GGA-PBEsol predicts that rhombohedral InAlAsSb (R3m) has a lattice constant a of 4.327 Å, a lattice constant c of 21.07 Å, a density of 4.934 g/cm³, a mean distance to the nearest neighbour of 2.552 Å and a shortest distance between two atoms of 2.456 Å.
As measured, Si0.5Ge0.5 (alloy, amorphous) has an optical gap of 1.43 eV (film, hydrogenated a-Si,Ge:H, about 50 at.% Ge, magnetron sputtered, Tauc plot). revPBE gives a (1 0 0) slab of orthorhombic SiGe (Pmma) (7.9 Å slab, dangling bonds saturated with H) a calculated band gap of 1.34 eV.
r²SCAN gives a freestanding sheet of MnP2SnSe6 an electron affinity of 3.96 eV.
GGA-PBEsol predicts that a (10-10) slab of hexagonal ZrN (P63/mmc) (8.2 Å thin film) has a mean distance to the nearest neighbour of 2.223 Å, a distance between the film's outermost nuclei of 6.865 Å and a shortest distance between two atoms of 2.188 Å.
As measured, ZnO (P63mc) has a formation enthalpy of -348.3 kJ/mol, or -1.805 eV/atom (zincite, 298 K). GGA-PBE predicts that wurtzite ZnO (P63mc) has an energy of formation of -1.42 eV per atom.
r2SCAN+rVV10 predicts that hexagonal PdSe (P63/mmc) has a density of states within about 0.4 eV of the Fermi level of 0.531 states/eV per atom.
GGA-PBEsol gives the (11-20) surface of CoPtSi4 (R-3m) (7.7 Å film) a work function of 5.09 eV.
PBE+D3 gives a sheet of Sn3S2Se4 (R3) (1 layer) a calculated band gap of 0.99 eV.
PET-MAD-S 1.6+D3(BJ) (machine-learned potential) predicts that a (0 0 1) slab of tetragonal Li2TiF6 (P42/mnm) (17.8 Å thin film) has a surface energy of 0.48 J/m².
GGA-PBEsol gives the (100) surface of TaWMo (Fmm2) (8.0 Å film) a density of states within about 0.2 eV of the Fermi level of 1.022 states/eV per atom.
PET-OMat-S (machine-learned potential) predicts that a substitutional Li impurity at the Cu site in MgCu2 Laves phase (site fraction 1/16) has a substitution energy of 0.11 eV.
HSE predicts that rhombohedral B2CSe (R3m) has a calculated widest gap near the Fermi level of 1.420 eV and a calculated gap between filled and empty levels of 1.420 eV.